Computed values

crystal; symmetry; case; theory; remark; DOS near E_F (about ±0.2 eV) [states/eV per atom]
triclinic Au3Ag2In2; P-1; (0 0 1) surface plane, 6.6-Å-thick slab; WC; doubtful; 0.359
tetragonal Hf2Ni; I4/mcm; (1 0 1) surface plane, 10.0-Å-thick slab; DFT (LDA); -; 1.079